r2SCAN predicts that the 119Sn Mössbauer spectrum of Sr2Pt4SnSi3 in P-4m2 has an isomer shift against CaSnO3 or SnO2 (Sn) of 1.64 mm/s, a quadrupole splitting (Sn) of 1.22 mm/s, a field gradient Vzz (Sn) of -14.7 ×10²¹ V/m² and a field gradient's asymmetry (Sn) of 0.00.
r2SCAN gives cadmium selenite in Pnma, no. 62 an electrons per atom (filled shells, Cd 4d) of 9.9, a band centre from the valence band top (filled shells, Cd 4d) of -6.45 eV, an electrons per atom (filled shells, Se 4p) of 2.1, a band centre from the valence band top (filled shells, Se 4p) of -4.70 eV, an electrons per atom (filled shells, O 2p) of 5.0 and a band centre from the valence band top (filled shells, O 2p) of -2.72 eV.
r2SCAN predicts that Ti6ON5 in C2/m has a bulk modulus of 277 GPa.
r2SCAN predicts that Ba2Ag4In3Sn in P-4m2, no. 115 has an interband ε2 (3 eV) of 6.0 and an interband ε2 (5 eV) of 5.2.
r2SCAN gives Rh3InC in Pm-3m, no. 221 an interband ε2 (0.5 eV) of 33, an interband ε2 (0.75 eV) of 52, an interband ε2 (1 eV) of 36, an interband ε2 (1.25 eV) of 32, an interband ε2 (1.5 eV) of 27 and an interband ε2 (2 eV) of 24.
r2SCAN gives Ta3MoGa2C2 in P3m1 a formation energy of -0.46 eV per atom.
r²SCAN+rVV10 predicts that Na2HfSnTe4 in P2/m has a colour CIELAB (L*) of 64, a colour CIELAB (a*) of 2, a colour CIELAB (b*) of -2 and a colour CIELAB (C*) of 3.
r2SCAN gives BaSrSn2 in Pmc21, no. 26 an electrons per atom (filled shells, Ba 5p) of 6.0, a band centre from the Fermi level (filled shells, Ba 5p) of -14.19 eV, an electrons per atom (filled shells, Sn 5s) of 1.6, a band centre from the Fermi level (filled shells, Sn 5s) of -7.29 eV, an electrons per atom (filled shells, Sn 5p) of 3.6 and a band centre from the Fermi level (filled shells, Sn 5p) of -2.01 eV.
r²SCAN+rVV10 gives C11H10Cl4N2Pd in P-1 a nearest neighbours (H–C) of 1.08 Å, a nearest neighbours (N–C) of 1.34 Å, a nearest neighbours (C–Cl) of 1.78 Å, a nearest neighbours (N–Pd) of 2.02 Å and a nearest neighbours (Pd–Cl) of 2.30 Å.
r2SCAN gives Sr2AlGe in P21/m, no. 11 a formation energy of -0.52 eV per atom.
r2SCAN predicts that BaSr2Ag in Pnma, no. 62 has a field gradient Vzz (Ba) of 4.39 ×10²¹ V/m², a field gradient's asymmetry (Ba) of 0.92, a quadrupole coupling size (Ba) of 25.0 MHz, a highest NQR line (Ba) of 14.2 MHz, a field gradient Vzz (Sr) of 2.40 ×10²¹ V/m² and a field gradient's asymmetry (Sr) of 0.80.
r2SCAN gives half-Heusler TaIrGe an electron density of states mass of 0.65 m_e, an effective density of conduction states at 300 K of 1.3e+19 per cm³, a distance to the next conduction band of 0.99 eV, a hole mass of 0.72 m_e, a hole density of states mass of 3.0 m_e and an effective density of valence states at 300 K of 1.3e+20 per cm³.
r2SCAN predicts that Tl2PO3 in Pbca, no. 61 has a formation energy of -1.64 eV per atom.
r2SCAN gives Pr5Si3N9 in Cmce a mean Bader basin volume (Pr) of 17.8 Å³, a mean Bader basin volume (Si) of 3.2 Å³ and a mean Bader basin volume (N) of 15.7 Å³.
r2SCAN gives Zr2Ag in P4/nmm, no. 129 a mean Bader basin volume (Zr) of 21.1 Å³ and a mean Bader basin volume (Ag) of 20.8 Å³.
r2SCAN predicts that Sc3Al in P63/mmc has a field gradient Vzz (Sc) of -0.57 ×10²¹ V/m², a field gradient's asymmetry (Sc) of 0.64, a quadrupole coupling size (Sc) of 3.03 MHz, a highest NQR line (Sc) of 0.622 MHz and a field gradient Vzz (Al) of -0.01 ×10²¹ V/m².